Simulation summary

crystal  space group  theory  result
Y$_{3}$Zr$_{2}$Zn$_{3}$  Immm  r2SCAN meta-GGA  colour CIELAB (L*) 77; colour CIELAB (a*) 0.00; colour CIELAB (b*) 0.00; colour CIELAB (C*) 0.00
Sr$_{4}$NiRe$_{2}$O$_{12}$  R-3m  r2SCAN+U  electron mass (in the ab plane) 1.9 m_e; electron mass (along c) 4.0 m_e
RbKPt$_{2}$O$_{4}$  Amm2  r2SCAN meta-GGA  volume 20.7 Å³/atom
VPt$_{6}$In  P4/mmm  r2SCAN meta-GGA  electrons per atom (filled shells, V 3d) 3.7; band centre from the Fermi level (filled shells, V 3d) -2.36 eV; electrons per atom (filled shells, Pt 5d) 9.0; band centre from the Fermi level (filled shells, Pt 5d) -3.57 eV; electrons per atom (filled shells, In 5s) 1.2; band centre from the Fermi level (filled shells, In 5s) -6.51 eV
Cs$_{3}$Ho$_{2}$Br$_{9}$  R-3c  r2SCAN+rVV10  hole mass (in the ab plane) 1.8 m_e; hole mass (along c) 2.4 m_e
BaSr$_{3}$Cu  Pm-3m  r2SCAN meta-GGA  interband ε2 (0.5 eV) 49; interband ε2 (0.75 eV) 45; interband ε2 (1 eV) 23; interband ε2 (1.25 eV) 14; interband ε2 (1.5 eV) 16; interband ε2 (2 eV) 8.5
TaAuAl$_{2}$  P4/mmm  r2SCAN meta-GGA  reflectance (450 nm) 47 %; reflectance (550 nm) 43 %; reflectance (633 nm) 44 %; reflectance (650 nm) 44 %
TlAg$_{2}$InBr$_{6}$  R3  HSE06 hybrid DFT  calculated least direct gap 2.91 eV; calculated band gap with spin-orbit coupling 2.65 eV; calculated least direct gap with spin-orbit coupling 2.86 eV
KFe2(HSeO3)(SeO3)3  P2  r2SCAN+U  electrons per atom (filled shells, Se 4p) 2.1; band centre from the valence band top (filled shells, Se 4p) -4.89 eV; electrons per atom (filled shells, O 2p) 5.0; band centre from the valence band top (filled shells, O 2p) -2.88 eV
Sr4As3  Pbam  r2SCAN+rVV10 shifted to the HSE06 gap  refractive index at 589 nm (along a) 3.29; refractive index at 589 nm (along b) 3.31; refractive index at 589 nm (along c) 3.34
CaLa$_{2}$Pd$_{4}$Sb$_{3}$  P-4m2  r2SCAN meta-GGA  energy of formation -1.00 eV/atom
Rh$_{5}$PtIn$_{6}$  Cmmm  r2SCAN meta-GGA  calculated band gap with spin-orbit coupling 0.00 eV
Sc$_{6}$NiSe$_{2}$  P-62m  r2SCAN meta-GGA  energy of formation -0.87 eV/atom
Mg$_{4}$SnSb  P4/mmm  r2SCAN meta-GGA  width of hyperbolic range 0.00 eV; mean interband ε2 from 800 to 2500 nm 4.4
MnCrCl6  C2  r2SCAN+U+rVV10  electron mass (at 11° from the normal to the ab plane) 9.3 m_e; electron mass (along b) 9.6 m_e
SiPBr  Pmn2$_{1}$  r2SCAN+rVV10  mean electron mass 0.36 m_e
EuCu(SeO3)2  C2/c  r2SCAN+U  site moments (Eu) 6.40 μB; site moments (Cu) -0.39 μB
Na$_{2}$LaAcS$_{4}$  P2/m  r2SCAN+rVV10  energy of formation -2.11 eV/atom
LiGdOS  P4/nmm  r2SCAN meta-GGA  mean Bader charge (Li) 0.87 e; mean Bader charge (Gd) 2.09 e; mean Bader charge (O) -1.35 e; mean Bader charge (S) -1.61 e
CsAg$_{2}$MoBr$_{8}$  P-1  r2SCAN+U+rVV10 shifted to the HSE06 gap  calculated onset above band gap 0.13 eV; onset of direct absorption at 10 per μm 0.66 eV; direct absorption at 589 nm 18 per μm; efficiency of an ideal solar cell 0.5 μm thick by direct absorption 6.9 %
BaZrSe3  Pnma  r2SCAN+rVV10  mean electron mass 0.37 m_e
FeRu6P4  P-6m2  r2SCAN meta-GGA  mean Bader charge (Fe) 0.90 e; mean Bader charge (Ru) 0.03 e; mean Bader charge (P) -0.27 e
Ag$_{6}$CdTe$_{4}$  I-42m  r2SCAN+rVV10  interband ε2 (3 eV) 17; interband ε2 (5 eV) 8.5
C$_{5}$H$_{6}$ClN$_{3}$  P2$_{1}$/c  r2SCAN+rVV10 shifted to the HSE06 gap  onset of direct absorption at 1 per μm 4.47 eV; calculated onset above band gap 0.20 eV; onset of direct absorption at 10 per μm 4.53 eV; direct absorption at 589 nm 0.00 per μm; efficiency of an ideal solar cell 0.5 μm thick by direct absorption 0.0 %
BiRuO$_{4}$  Cmcm  r2SCAN meta-GGA  shear modulus 56.9 GPa; Young's modulus 150 GPa; Poisson ratio 0.32; density 7.98 g/cm³; hydrostatic bulk modulus 127 GPa; universal anisotropy index 2.8
K$_{2}$LiGaAs$_{2}$  Cmce  r2SCAN meta-GGA  band centre from the valence band top (filled shells, As 4s) -9.89 eV; electrons per atom (filled shells, As 4p) 4.3; band centre from the valence band top (filled shells, As 4p) -1.67 eV
MgRhTe  F-43m  r2SCAN meta-GGA  plasma frequency 5.15 eV; rms Fermi velocity 6.47 ×10⁵ m/s; resistivity times mean free path 12.2 ×10⁻¹⁶ Ω m²
Ba$_{2}$SrMg$_{2}$In$_{2}$  R-3m  r2SCAN meta-GGA  field gradient Vzz (Ba) 3.52 ×10²¹ V/m²; field gradient's asymmetry (Ba) 0.00; quadrupole coupling size (Ba) 20.1 MHz; highest NQR line (Ba) 10.0 MHz; field gradient Vzz (Sr) 1.36 ×10²¹ V/m²; field gradient's asymmetry (Sr) 0.00
Mn$_{3}$GeO$_{4}$  Pmn2$_{1}$  r2SCAN+U  bulk modulus 85 GPa
Sr$_{5}$AuZn$_{2}$  I4/mcm  r2SCAN meta-GGA  absorption of a small sphere in water (400 to 700 nm) 49 μm²/μm³; absorption of a small sphere in water (700 to 1350 nm) 5.7 μm²/μm³
SrMgSbF  P4/nmm  r2SCAN meta-GGA  quadrupole coupling size (Mg) 0.030 MHz; highest NQR line (Mg) 0.009 MHz; field gradient Vzz (Sb) 1.81 ×10²¹ V/m²; field gradient's asymmetry (Sb) 0.00; quadrupole coupling size (Sb) 23.8 MHz; highest NQR line (Sb) 7.13 MHz
La3Y2In3  Immm  r2SCAN meta-GGA  energy of formation -0.47 eV/atom